Calculated properties

With a learned potential, which relaxed it where DFT didn't, we obtain for Ag6TaHf [P4/nmm, no. 129] a volume, as a learned potential alone relaxes it of 17.57 Å³ per atom, a formation energy, as a learned potential alone relaxes it of 0.014 eV per atom and an energy above rivals, as a learned potential alone relaxes it of 42 meV per atom.
Calculations on cubic double perovskite WMgPb2O6 with a calculation of effective masses (r2SCAN on HSE06's structure, without spin-orbit coupling) yield a hole mass in the lightest direction of 0.53 mₑ, a hole mass in the heaviest direction of 0.53 mₑ, a holes' distance to the next band at their edge of 0.21 eV, an electrons' least distance to the next band, among the states near their edge of 0.00 eV and a holes' least distance to the next band, among the states near their edge of 0.12 eV.
Calculations on Zr2CTe2 [P-3m1] with r2SCAN+rVV10 yield a share of sunlight that a flat surface absorbs of 52 %, a plasmonic quality −ε1/ε2 at 633 nm of 0.00 and a reflectance at 633 nm of 43 %.
With r2SCAN meta-GGA, we obtain for Sc2LiCF3 [P6_3/mmc, no. 194] a bulk modulus of 88 GPa.
With HSE06 hybrid DFT, we obtain for BiRhTh [Pnma, no. 62] a calculated band gap of 0.07 eV.
With r2SCAN meta-GGA, we obtain for LiBiSiO5 [Cc] a volume of 12.7 Å³ per atom.
Calculations on Hf2ScCsO6 [Imm2, no. 44] (temperature: 300, mass of: Cs, mass: 39.0) with Boltzmann equation in r2SCAN, with Cs's mass set to 39 yield a share of the lattice thermal conductivity that is tunnelling between modes at 300 K by the Boltzmann equation in r2SCAN, with one element's mass changed of 7 %, a share of the heat-carrying phonons' scattering that is by four-phonon collisions at 300 K by the Boltzmann equation in r2SCAN, with one element's mass changed of 11 % and a free path beyond which half of the heat is carried at 300 K by the Boltzmann equation in r2SCAN, with one element's mass changed of 33.9 nm.
Calculations on Al5Rh [I4/mcm, no. 140] with r2SCAN meta-GGA yield a volume of 16.4 Å³ per atom.
With perturbation theory (r2SCAN), we obtain for BiYBr6 [R3, no. 146] (temperature: 300, bands: hse06, carriers: holes, doping: 19) an electronic permittivity, as AMSET was given it of 3.9.
With r2SCAN meta-GGA, we obtain for Ca3C3Cl2 [Cmcm] a volume of 18.5 Å³ per atom.
Experiment gives KIO3 (P1) a formation enthalpy of -121.69 kcal/mol (298 K). With r2SCAN meta-GGA, we obtain for KIO3 [Cm, no. 8] an energy of formation of -0.99 eV per atom.
Calculations on NiBaP2 [P2_1/c, no. 14] with r2SCAN meta-GGA yield an energy of formation of -0.82 eV per atom.